Simulation summary

Task: estimate the RPBE ΔSCF on r2SCAN+rVV10 geometries result for a surface Mo atom (bonded to 10 Mo, and to Cl of the adsorbate; level with the adsorbate-free surface's top heavy atom; one of 6 alike) beside reacted GaCl3 (split into Ga (on Mo) and 3 × Cl (on Mo)) on bare (110)-oriented molybdenum surface (surface coverage 0.89 nm⁻²) (remark: its lab check passed, but had no case like this; other products may be lower).
Answer: core-level Mo 3d5/2 binding energy (from the Fermi level, calibrated to one measured line) 227.73 eV and core-level Mo 3d5/2 binding-energy shift (relative to the substrate's own line) -0.16 eV